formula & symmetry & theory & magnetization M [μB per atom] \\
\hline
Cs-Bi compound Cs$_{3}$Bi$_{2}$ & C2/c & r2SCAN+rVV10 & 0.20 \\
Zr-Fe-Ga compound Zr$_{2}$FeGa$_{3}$ & Cm & r²SCAN & 0.00 \\